r2SCAN gives Nb3VMo [C2/m] a ρλ product along the least favorable axis of 13.8 ×10⁻¹⁶ Ω m².
r2SCAN predicts that Sc6Ag5In [Cmmm] has a ρλ product along the least favorable axis of 17.0 ×10⁻¹⁶ Ω m².
r2SCAN gives FeCo2AlC [P4/mmm] a ρλ product along the least favorable axis of 33.7 ×10⁻¹⁶ Ω m².
r2SCAN predicts that SrPd5In7 [Imm2] has a ρλ product along the least favorable axis of 21.6 ×10⁻¹⁶ Ω m².
r2SCAN predicts that W8Mo [I4/mmm] has a ρλ product along the least favorable axis of 9.27 ×10⁻¹⁶ Ω m².
r2SCAN gives La2PdGa3 [Fmmm] a ρλ product along the least favorable axis of 31.3 ×10⁻¹⁶ Ω m².
r2SCAN gives La3CuGa10 [Pmmm] a ρλ product along the least favorable axis of 63.6 ×10⁻¹⁶ Ω m².
r2SCAN gives Mg2In6Ga [C2/m] a ρλ product along the least favorable axis of 11.7 ×10⁻¹⁶ Ω m².
r2SCAN predicts that La6Rh3Sn [P2_1/m] has a ρλ product along the least favorable axis of 52.8 ×10⁻¹⁶ Ω m².
r2SCAN predicts that YAg2Al2 [I4/mmm] has a ρλ product along the least favorable axis of 13.8 ×10⁻¹⁶ Ω m².
r2SCAN predicts that ZrTiSe3 [C2/m] has a ρλ product along the least favorable axis of 64.1 ×10⁻¹⁶ Ω m².
r2SCAN gives Bi2CdNpO8 [Cmmm] a ρλ product along the least favorable axis of 196 ×10⁻¹⁶ Ω m² and a transport spin polarization of -22 %.
r2SCAN gives Sc2ZrCo2 [C2/c] a ρλ product along the least favorable axis of 25.0 ×10⁻¹⁶ Ω m².
r2SCAN gives VFe2Pt [P4/mmm] a ρλ product along the least favorable axis of 14.5 ×10⁻¹⁶ Ω m² and a transport spin polarization of -49 %.
r2SCAN gives Nb3Co8Pt [P3m1] a ρλ product along the least favorable axis of 26.1 ×10⁻¹⁶ Ω m² and a transport spin polarization of 36 %.
r2SCAN gives LaRhPtIn [P-6m2] a ρλ product along the least favorable axis of 22.4 ×10⁻¹⁶ Ω m².
r2SCAN predicts that Ca2LaCu6 [P6/mmm] has a ρλ product along the least favorable axis of 16.1 ×10⁻¹⁶ Ω m².
r²SCAN+rVV10 gives AgTa4Se6S2 [C2/m] a ρλ product along the least favorable axis of 411 ×10⁻¹⁶ Ω m².
r2SCAN predicts that Sr2Pt7O18 [P-1] has a ρλ product along the least favorable axis of 651 ×10⁻¹⁶ Ω m² and a transport spin polarization of -97 %.
r2SCAN predicts that LaMgCu2Zn [I-4m2] has a ρλ product along the least favorable axis of 10.4 ×10⁻¹⁶ Ω m².
r2SCAN gives Nb2MoRu5B2 [P4/mbm] a ρλ product along the least favorable axis of 125 ×10⁻¹⁶ Ω m².
r2SCAN predicts that YFeB4 [Pbam] has a ρλ product along the least favorable axis of 46.2 ×10⁻¹⁶ Ω m².
r2SCAN predicts that NiRh3Zn6 [P21/m] has a ρλ product along the least favorable axis of 22.6 ×10⁻¹⁶ Ω m².
r2SCAN predicts that Sr5Ga2Ge [I4/mcm] has a ρλ product along the least favorable axis of 119 ×10⁻¹⁶ Ω m² and a transport spin polarization of 14 %.
r2SCAN predicts that Co2Ta9S6 [P-62m] has a ρλ product along the least favorable axis of 93.9 ×10⁻¹⁶ Ω m².
r2SCAN gives YCo6As4 [P-6m2] a ρλ product along the least favorable axis of 86.5 ×10⁻¹⁶ Ω m².
r2SCAN gives SrGaAl [P4/nmm] a ρλ product along the least favorable axis of 178 ×10⁻¹⁶ Ω m².
r2SCAN gives Nb2FeB2 [P4/mbm] a ρλ product along the least favorable axis of 21.4 ×10⁻¹⁶ Ω m².
r2SCAN gives Ag2AuZn [P4/mmm] a ρλ product along the least favorable axis of 9.54 ×10⁻¹⁶ Ω m².
r2SCAN predicts that Y2Cu3AgGa4 [P-4m2] has a ρλ product along the least favorable axis of 12.8 ×10⁻¹⁶ Ω m².
r2SCAN predicts that ZrIn2Al [P4/mmm] has a ρλ product along the least favorable axis of 12.7 ×10⁻¹⁶ Ω m².
r2SCAN gives ZrCuZn5 [P4/mmm] a ρλ product along the least favorable axis of 12.9 ×10⁻¹⁶ Ω m².